DFT results

r²SCAN run on monoclinic Ga2O3, carbon on the oxygen site next to carbon on the oxygen site (CO–CO), charge -1, at a 3-fold site of O, Ci but nearly C2h symmetry, local vibrational mode: the only one, mainly a stretch of C-C (remark: its lab check passed, but had no case like this) finished: ω_harm = 1119 1/cm, harmonic frequency with both ¹²C atoms of the defect replaced by ¹³C = 1075 1/cm
r²SCAN+rVV10 run on antipolar Pbca phase of ZrO2 with 12.5% of the cations replaced by Y, another 6.25% by Ce and 3.12% of the O atoms removed for charge compensation, stress-free, one quasi-random Zr26Y4Ce2O62 cell (remark: not checked against measurements; the polar phase is strongly distorted; the antipolar phase is strongly distorted) finished: relative energy (polar Pca2_1 phase = 0) = 0.9 meV per formula unit
HSE06 on r²SCAN geometries run on amorphous InGaZnO4 (cooled at 3 K/ps), O atom (bonded to 3 In and 1 Zn; 2.73 Å from the defect) at an O vacancy holding one H (charge -1; as H on metal; the missing O was bonded to 1 In, 1 Ga and 1 Zn; nearest metals In at 1.7 Å, Ga at 1.8 Å, Zn at 2.1 Å, Zn at 2.8 Å and Ga at 3.1 Å) (remark: such values missed their lab check; a learned potential made the glass; metals trap two of the electrons, and in HSE06 such forms are almost never as stable as charge +1) finished: ¹⁷O quadrupole coupling constant (C_Q) = 2.03 MHz
r²SCAN run on monoclinic HfO2, sodium on the hafnium site (NaHf), net spin 0 μB at charge -1 and 1 μB at charge -2 (remark: one charge is never the lowest (negative U); one vibration describes it poorly; from an extrapolated curve; such values missed their lab check) finished: Huang–Rhys factor on the q = -1 potential energy surface, starting from the q = -2 structure = 38, Huang–Rhys factor on the q = -2 potential energy surface, starting from the q = -1 structure = 84
r²SCAN+rVV10 run on polar o-ZrO2 with 3.12% of the cations replaced by Ca and 1.56% of the O sites left vacant as compensation, (001) film at +1% biaxial strain, one quasi-random Zr31CaO63 cell, uniform polarization reversal through the tetragonal structure finished: volume per cation at the transition state = 34.59 Å³, theoretical band gap Eg (at the transition state) = 4.28 eV
transition-state theory on rev-vdW-DF2//r²SCAN+rVV10 run on bare Mo(110), tetrakis(dimethylamido)hafnium adsorbed on a full inhibitor layer of (dimethylamino)trimethylsilane (bound by SiMe3(NMe2) → SiC5H14N* + ½ H2; 2.0 per nm²), 1.54 nm² cell, gas at 10 Pa (remark: not checked against measurements; with estimated vibrations) finished: log10 of the equilibrium site occupancy (fraction of sites) by the intact molecule at 250 °C, neglecting reactions = -11.3
r²SCAN with a full core hole run on non-crystalline In–Ga–Zn oxide with [In]:[Ga]:[Zn] = 10:1:1, O atom (neighbours In at 2.17 Å (which has 6 O), In at 2.23 Å (5 O), In at 2.23 Å (5 O), In at 2.27 Å (6 O)), defect-free, quenched sample 4, 1 eV broadening, energy scale calibrated to ZnO's measured peak (remark: such values missed their lab check; a learned potential made the glass) finished: oxygen K-edge photoabsorption onset (defined by σ reaching 0.25 Mb) = 531.00 eV, E_centroid (O K-edge XAS, 528–548 eV) = 538.27 eV, O K-edge XAS peak position (1st of 2 peaks) = 532.6 eV, photon energy of O K-edge absorption peak 2 of 2 = 538.2 eV
ωB97X-D3(BJ) run on gaseous InMe2(NiPr2), name: (diisopropylamido)dimethylindium finished: Hirshfeld atomic charge of In = 0.58 e, Hirshfeld charge per methyl ligand = -0.18 e, Hirshfeld charge on the diisopropylamido ligand = -0.21 e
r²SCAN run on non-crystalline In–Ga–Zn oxide with [In]:[Ga]:[Zn] = 1:1:2, Ga atom (bonded to 4 O; 2.97 Å from the defect) at interstitial H (charge -1; as a hydroxyl; nearest metals In at 2.5 Å, In at 2.6 Å, In at 2.8 Å, Zn at 2.8 Å and Ga at 3.0 Å) (remark: such values missed their lab check; a learned potential made the glass; metals trap two of the electrons, and in HSE06 such forms are almost never as stable as charge +1; includes a lasting rearrangement of the glass) finished: ⁷¹Ga C_Q = -8.4 MHz, quadrupole asymmetry parameter η = 0.27
r²SCAN on r²SCAN+rVV10 geometries run on Si(100)-(2×1), with one OH and one H on each dimer, and every OH on the same side of the row, surface Si atom (bonded to H and 2 Si, and to C of the adsorbate; 1.4 Å below the adsorbate-free surface's top heavy atom) beside reacted EtCOOH (inserted into a surface Si-Si bond), coverage 0.85 per nm² (remark: other products may be lower) finished: ground-state Bader charge of Si = 1.22 e, QTAIM charge of Si in the presence of the core hole, including the hole's charge = -0.08 e
HSE06 ΔSCF on r²SCAN+rVV10 geometries run on OH-terminated α-cristobalite SiO2(101) bearing 4.9 single Si–OH groups per square nanometer, C atom (in C3H7AlO; bonded to 3 H and C; one of 2 alike) of the adsorbed product of the step O-AlMe(OiPr)* + H → O-Al(OiPr)* + CH4 (earlier: AlMe2(OiPr) monomer binds at O-H and loses Me as CH4), coverage 0.61 per nm² (remark: not checked against measurements; the product may have lower forms) finished: chemical shift of the C 1s binding energy against C with 3 H and one C as neighbours in the free AlMe2(OiPr) molecule = -0.35 eV
r²SCAN+rVV10 run on Gd,Ce-codoped t-ZrO2 (P42/nmc) with 6.25% Gd and 3.12% Ce on the cation sublattice and 1.56% of O sites vacant for charge compensation, stress-free, one quasi-random Zr29Gd2CeO63 cell finished: average Born effective charge of Gd = 4.08 e, average Born effective charge of Zr = 5.43 e, average Born effective charge of Ce = 5.36 e, average Born effective charge of O = -2.71 e